Calculated properties

[HSE06 hybrid DFT] tetragonal Ti₄NbGa₃ (space group I4/mmm, no. 139), (100) slab, 8.7 Å thick film: average DOS within approximately ±0.2 eV of the Fermi level = 0.523 states/eV per atom
[r2SCAN meta-GGA] tetragonal Nb₂MoCo (space group P4/mmm, no. 123), (110) slab, 8.9 Å thick film: average DOS within approximately ±0.2 eV of the Fermi level = 0.828 states/eV per atom, spin polarization P close to the Fermi level = -2.04 %, maximum site-projected spin moment = 1.574 μB
[r2SCAN meta-GGA] L12 TiAl₃, (111) slab, 9.1 Å thick film: average DOS within approximately ±0.2 eV of the Fermi level = 0.368 states/eV per atom
[HSE06 hybrid DFT] BaRhPtIn2 (space group P4/nmm), (100) surface, 4.6 Å film: average DOS within approximately ±0.2 eV of the Fermi level = 0.389 states/eV per atom